formula, space group, case, method, result
In₃Se₄, Fd3̄m, -, r2SCAN+rVV10, theoretical density 5.75 g/cm³; formation energy with respect to competing phases 58 meV per atom; E_coh 3.29 eV per atom; electronic density of states at the Fermi level N(E_F) 0.30 per eV per atom
Cd₅Te₄Se, I4̄, "start: r²SCAN, carriers: electrons", "G0W0 from r2SCAN, with spin-orbit coupling where it matters, averaged at 300 K, over all directions", mean G₀W₀ electron effective mass 0.108 mₑ